First-principles data

C6H8Al2O4 (P-1) (-1% uniaxial strain along [001]) was studied in rVV10, where its electron band mass equals 0.83 m₀.
ordered NaMgAs0.5P0.5 (P-4m2) was studied in TPSS, where its electron band mass equals 0.12 m₀.
ordered In0.875Ga0.125Se0.5S0.5 (P3m1) (+1.5% biaxial strain in the (0001) plane) was studied in r2SCAN+D3(BJ), where its electron band mass equals 0.17 m₀.
Within r2SCAN, ordered Cs0.25Rb0.75GdTe2 (R-3m) is found to have an electron band mass of 0.49 m₀.
Within HSE06+D3, C18H10Cl2Sb2 (P21/c) is found to have an electron band mass of 1.68 m₀.
Ca2HgO3 (P-3m1) was studied in HSE06, where its electron band mass equals 0.40 m₀.
C6H9N3S2 (P2_1) was studied in LDA, where its electron band mass equals 1.78 m₀.
BaP2O4H4 (Ccce) (-1% uniaxial strain along [001]) was studied in BLYP+D3(BJ) (remark: doubtful: it relaxed to a cell whose proportions differ from the given one's by over 8%), where its electron band mass equals 0.59 m₀.
Within PBEsol, Mg3ZnN2O (P4/mmm) is found to have an electron band mass of 0.46 m₀.
K2TlBr3 (Immm) was studied in mBEEF, where its electron band mass equals 0.57 m₀.
Within LDA, LiAlC (P6_3/mmc) is found to have an electron band mass of 0.32 m₀.
IrAuS4 (P2/m) was studied in r2SCAN (remark: doubtful), where its electron band mass equals 0.47 m₀.
Within PBEsol, GaIn3AlN5 (R3m) (remark: doubtful: the gap is so narrow that the bands may be inverted) is found to have an electron band mass of 0.05 m₀.
MnSnF6 (P-1) was studied in HSE06, where its electron band mass equals 0.59 m₀.
C5FeSe5 (C2/c) was studied in LDA, where its electron band mass equals 3.82 m₀.
Within N12, ordered Zr0.5Ti0.5NiSi (P-4m2) (on the lattice of ZrTiPt2Si2) (remark: doubtful) is found to have an electron band mass of 0.70 m₀.
Fr4Mg2Se3O (Cm) was studied in mTASK, where its electron band mass equals 0.31 m₀.
Within r2SCAN+rVV10, R-niobium pentoxide (-0.75% biaxial strain in the (100) plane) is found to have an electron band mass of 0.61 m₀. Measurements on unstrained Nb2O5 (phase not stated) find an electron mass of 3 m_e (density-of-states).
Within SCAN, AuTlBr4 (C2/m) is found to have an electron band mass of 0.65 m₀.
Within vdW-DF-cx, BaCaNH (P63mc) (+1.2% uniaxial strain along [0001]) is found to have an electron band mass of 3.09 m₀.
Within PBEsol, Y2Zr2S7 (Fd-3m) is found to have an electron band mass of 0.36 m₀.
CaGaAsO (P6_3mc) was studied in LDA, where its electron band mass equals 0.12 m₀.
Within GLLB-SC, silver aluminate (P6_3/mmc) (+4.5% shear strain between [0001] and [11-20]) is found to have an electron band mass of 0.53 m₀.
cesium cyanide (Pmmn) was studied in r2SCAN, where its electron band mass equals 0.96 m₀.